DFT results

Compound & Space group & Method & Energy at which direct absorption first reaches 1 per micrometre [eV] & Computed optical absorption onset relative to E$_g$ [eV] & Energy at which direct absorption first reaches 10 per micrometre [eV] & Absorption coefficient at 589 nm from direct transitions [per μm] & Maximum theoretical PV efficiency for a 0.5-micrometer-thick absorber (direct absorption only) [%] \\
\hline
trigonal HgCdNiF$_6$ & P$\bar{3}$1c, no. 163 & r2SCAN+U shifted to the HSE06 gap & 4.36 & 0.88 & 5.46 & 0.00 & 0.1 \\